[DFT (r2SCAN)] SrMn2PtTe6 (P1): largest atomic moment = 4.29 μB, magnetisation = 0.00 T, size of the spin polarisation at Fermi level = 4 %, lead of parallel spins over the best other order = -331 meV per magnetic atom
[r²SCAN+U] SrTiO2 (Cmcm): largest atomic moment = 0.87 μB, magnetisation = 0.00 T, lead of parallel spins over the best other order = -69 meV per magnetic atom